r2SCAN gives hexagonal intermetallic ZrZnIn in #194 a volume-normalised absorption cross-section of a small spherical particle in water over 400–700 nm of 12 μm²/μm³ and a volume-normalised absorption cross-section of a small spherical particle in water over 700–1350 nm of 5.2 μm²/μm³.
r2SCAN gives La3Rh9B2As in P-3m1 a volume-normalised absorption cross-section of a small spherical particle in water over 400–700 nm of 13 μm²/μm³ and a volume-normalised absorption cross-section of a small spherical particle in water over 700–1350 nm of 3.1 μm²/μm³.